Computed values

r2SCAN+U run on NiMn3Am4O12 (P-1) finished: sizes of spin moments (with spin-orbit coupling, Ni) = 1.64 μB, sizes of spin moments (with spin-orbit coupling, Am) = 5.24 μB, net spin moment (with spin-orbit coupling) = 10.21 μB per formula unit
r2SCAN+rVV10 run on Li4MnSn2Se7 (Cc) finished: sizes of spin moments (with spin-orbit coupling, Mn) = 4.29 μB
r2SCAN+U+rVV10 run on Rb2WBr4F2 (C2/m) finished: sizes of spin moments (with spin-orbit coupling, W) = 0.85 μB
r2SCAN+rVV10 run on Cu(IO3)2·2H2O (P21/c) finished: sizes of spin moments (with spin-orbit coupling, Cu) = 0.72 μB